First-principles data

Crystal & System & Functional & Remark & Result \\
\hline
clean α-Al$_2$O$_3$(0001) slab & surface Al atom (bonded to 3 O, and to Cl of the adsorbate; 0.5 Å above the adsorbate-free surface's top heavy atom) beside reacted SiH3Cl (split into SiH3 (on O) and Cl (on Al)), θ = 0.73 nm⁻² & r2SCAN on r2SCAN+rVV10 geometries & other products may be lower & Bader charge of Al (ground state) 2.47 e; Bader charge of Al (with the core hole, counting its charge) 2.90 e \\
HCOOH* + F* → HCOO* + HF* on Ir(111) predosed to 11.6 F per nm² & cell cross-section 1.03 nm^2 & optB88-vdW//rev-vdW-DF2 & the same calculation in rev-vdW-DF2 missed its lab check on clean surfaces' barriers; only an estimate, as no saddle converged & activation barrier from the separately adsorbed reactants 0.59 eV; energy of the transition state less that on the clean surface, both relative to the gas -0.14 eV \\